When a surface Mo atom (bonded to H and 10 Mo, and to 2 C and Mo of the adsorbate; 0.1 Å above the adsorbate-free surface's top heavy atom) beside reacted Mo(C6H6)2 (split into C12H11Mo (on Mo) and H (on Mo)) on bare Mo(110) (coverage 0.89 per nm²) is calculated with r²SCAN on r²SCAN+rVV10 geometries (remark: other products may be lower), the net Bader charge of the molybdenum atom in the ground state is 0.28 e and the Bader charge on Mo in the core-hole state, including the charge of the hole is -0.17 e.